Computed values

1. In2Al2GeTe4 (C2), temperature: 600, bands: hse06, carriers: electrons, doping: 19: perturbation theory (r2SCAN) clamped-ion permittivity ε∞ used for AMSET transport calculations 9.0
2. SnGeTe2 (#160): perturbation theory (r2SCAN) clamped-ion permittivity ε∞ used for AMSET transport calculations 17.0
3. InSbSi2Te6 (#146), temperature: 600, bands: hse06, carriers: holes, doping: 19: perturbation theory (r2SCAN) clamped-ion permittivity ε∞ used for AMSET transport calculations 13.3
4. TlCuHfSe3 (#63), temperature: 600, bands: hse06, carriers: electrons, doping: 19: perturbation theory (r2SCAN) clamped-ion permittivity ε∞ used for AMSET transport calculations 10.8
5. Y3Au3BiSb3 (R3c), temperature: 300, bands: hse06, carriers: holes, doping: 19: perturbation theory (r2SCAN) clamped-ion permittivity ε∞ used for AMSET transport calculations 24.1
6. CsGaP2 (#4), temperature: 900, bands: hse06, carriers: holes, doping: 19: perturbation theory (r2SCAN) clamped-ion permittivity ε∞ used for AMSET transport calculations 6.6
7. InAl2Sb3 (Cc): perturbation theory (r2SCAN) clamped-ion permittivity ε∞ used for AMSET transport calculations 11.3
8. perovskite sodium antimonate, temperature: 300, bands: hse06, carriers: electrons, doping: 19: perturbation theory (r2SCAN) clamped-ion permittivity ε∞ used for AMSET transport calculations 3.9
9. Tl2SiTe3 (#14), temperature: 600, bands: hse06, carriers: electrons, doping: 19: perturbation theory (r2SCAN) clamped-ion permittivity ε∞ used for AMSET transport calculations 12.1
10. ReTeS (F-43m), temperature: 600, bands: hse06, carriers: holes, doping: 19: perturbation theory (r2SCAN) clamped-ion permittivity ε∞ used for AMSET transport calculations 15.4
11. rhombohedral AgBiSe2 (R-3m): perturbation theory (r2SCAN) clamped-ion permittivity ε∞ used for AMSET transport calculations 18.7
12. Mg4HgCd2ZnSb16 (#1): perturbation theory (r2SCAN) clamped-ion permittivity ε∞ used for AMSET transport calculations 11.8